According to PBEsol, the band of the antisymmetric C-H stretch of CH3 bonded to Si (4 modes per cell) at the reacting site after the step O-H* + O-SiMe2(NMe2)* → (O)2SiMe2* + HNMe2 (earlier: SiMe2(NMe2)2 binds at O-H and loses NMe2 as HNMe2) on SiO₂ (amorphous, surface OH: 4.1 nm⁻²) (1.5 nm² surface cell) (remark: such values missed their lab check in r2SCAN+rVV10; one small patch, and a learned potential made the glass; the product may have lower forms) has an intensity-weighted mean harmonic frequency of 3050 cm-1. At the PBEsol level, the band of the antisymmetric Si-H stretch of SiH2 bonded to Cl and Si (one mode per cell) at the reacting site after the step SiH2Cl2(g) → SiH2Cl* + Cl* (at the two atoms of one dimer (bare Si and bare Si)) on Si(001)-(2×1):H surface (termination intact outside the sites involved) (2.4 nm² surface cell) (remark: the product may have lower forms) shows a vibrational frequency in the harmonic approximation of 2149 cm-1.